film of Ga(010) on ZrO₂(210) (polar orthorhombic hafnia structure) by r2SCAN+rVV10 → equilibrium interfacial distance d0 1.85 Å